DFT results

compound & space group & functional & remark & total magnetic moment per atom [μ_B/atom] \\
\hline
monoclinic IrO4Sn & P2/m, No. 10 & r2SCAN+rVV10 & the magnetic order is undecided & 0.00 \\
monoclinic NSe4SrV3 & P2/m, No. 10 & DFT-HSE06 & the magnetic order is undecided & 0.22 \\
BiTa2S7 & P21/m & r2SCAN+rVV10 & - & 0.00 \\
VCuSi2 & P4/nmm & DFT-PBEsol & - & 0.00 \\
monoclinic CdFe2Te4 & P21, No. 4 & DFT-r2SCAN & - & 0.00 \\
monoclinic GeSe3 & Cc, No. 9 & r2SCAN+rVV10 & - & 0.00 \\
rhombohedral zinc zirconate & R-3, No. 148 & DFT-r2SCAN & - & 0.00 \\
orthorhombic CaHf2N4Zn & Cmcm, No. 63 & DFT-r2SCAN & - & 0.00 \\
hexagonal CoLu & P63/mmc, No. 194 & DFT-r2SCAN & - & 0.00 \\
rhombohedral Au2CoMo2Te5 & R-3m, No. 166 & r2SCAN+rVV10 & the magnetic order is undecided & 0.29 \\
monoclinic FeMgMo2O8 & P2, No. 3 & r2SCAN+U & - & 0.00 \\
hexagonal CoNi4Zr & P63mc, No. 186 & DFT-r2SCAN & - & 0.51 \\